DFT results

CaCdTe2 (space group R-3m) | r2SCAN+rVV10 | formation energy: -1.12 eV/atom
HfTcSi2 (space group Pbam, no. 55), (001)-oriented surface | DFT (r2SCAN) | surface energy: 1.87 J/m2
NiPtZn2 (space group P4/mmm, no. 123) | DFT (r2SCAN) | shear modulus: 66 GPa | Young's modulus: 176 GPa
Ag8Al7TcF32 (space group P-1, no. 2) | DFT (r2SCAN) | volume: 12.5 Å³/atom
ordered TaRu2Sn0.5Ge0.5 (space group P-3m1, no. 164) | DFT (r2SCAN) | calculated band gap: 0.00 eV
Co5Ga4Sb2 (space group C2/m, no. 12), (010)-oriented surface, slab: large | RPBE (remark: relaxed again into space group R-3m, with a volume 11% larger than its try's) | adsorption energy of Cl by RPBE: -0.94 eV
La2CoHfO6 (space group P21/c, no. 14) | r2SCAN+U | net magnetic moment: 0.00 μB/atom
Li8Sr3Ca3Si4N12 (space group P1) | DFT (r2SCAN) | bulk modulus: 78 GPa
NdCu16Zn7AlGe7S32 (space group Cm) | B3LYP (remark: 4f levels left out) | calculated band gap: 1.65 eV
Ra4TiO6 (space group I4/mmm, no. 139) | hybrid DFT (HSE06) | calculated band gap: 2.87 eV
Cr18Si5O33(CH3)5(BO3) (space group R3, no. 146) | r2SCAN+U+rVV10 | shear modulus: 28 GPa | Young's modulus: 67 GPa
Hf4Cd3PbN2 (space group P-3m1, no. 164) | DFT (LDA) | volume: 17.0 Å³/atom
Ni26Zn8N9 (space group Amm2, no. 38) | DFT (r2SCAN) | net magnetic moment: 0.00 μB/atom
CsYAl2Sb2Te2 (space group P-3m1, no. 164) | hybrid DFT (HSE06) | calculated band gap: 1.23 eV
Ra2ZnTeO6 (space group R-3m, no. 166) | NEVPT2 | energy of Ni²⁺'s ³T2 band: 0.94 eV | energy of Ni²⁺'s ³T1(F) band: 1.60 eV | energy of Ni²⁺'s ³T1(P) band: 3.21 eV
Zn2SiO4-II | HSEsol | formation energy: -2.22 eV/atom; vs observed: Zn2SiO4 (R-3): formation enthalpy -1636.7 kJ/mol (298 K)
AgInSe2 (space group R-3m, no. 166) | DFT (r2SCAN) | density: 7.00 g/cm³ | energy above competing phases: 66 meV/atom | cohesive energy: 3.05 eV/atom | states at Fermi level: 0.15 per eV per atom; vs observed: AgInSe2 (I-42d): cohesive energy 3.122 eV per atom (heat of atomization); AgInSe2 (chalcopyrite, I-42d): density 5.81 g/cm³ (X-ray)
Ta5CN4 (space group P-6m2) | DFT (r2SCAN) | density: 14.82 g/cm³ | energy above competing phases: 88 meV/atom | cohesive energy: 7.79 eV/atom | states at Fermi level: 0.23 per eV per atom
Sc2Zr2Tl2C3 (space group P-3m1) | DFT (r2SCAN) | net magnetic moment: 0.00 μB/atom
La3GeSe2 (space group Immm, no. 71), (103)-oriented surface | DFT (r2SCAN) | surface energy: 0.62 J/m2
Cu6SnWSe8 (space group F-43m, no. 216) | r2SCAN+rVV10 | volume: 22.1 Å³/atom
CoMn2O6 (space group P42/mnm, no. 136) | r2SCAN+U | density: 5.42 g/cm³
Li11Ti6O18 (space group P21/m) | r2SCAN+U | formation energy: -2.81 eV/atom
MgPd4 (space group P213) | DFT (r2SCAN) | net magnetic moment: 0.00 μB/atom